* SrIn2 (Imma): PBEsol density of states within about 0.4 eV of the Fermi level 0.411 states/eV per atom, resistivity times mean free path, ρλ (mean over directions) 29.62 10⁻¹⁶ Ω m²